Computed values

- Ca1 Ge2 Mg1 [Pnma, no. 62]: r2SCAN meta-GGA mean atomic volume 22.3 Å³/atom